First-principles data

HfZr3N (space group Pm-3m)
functional: r²SCAN
colour parameter L*: 78
redness (a*): -1
CIE b*: 3
metric chroma C*ab: 3